SrCa5O6 (0 1 0) surface [C2/m, No. 12], 10.3 Å film / r2SCAN+D3(BJ)-ATM / theoretical band gap: 2.70 eV
Co7NiSiGe3 [Pm, No. 6] / DFT (r2SCAN) / density of states within about 0.4 eV of the Fermi level: 0.673 states/eV per atom / spin polarisation near the Fermi level: -37.99 % / largest spin moment on one atom: 1.133 μB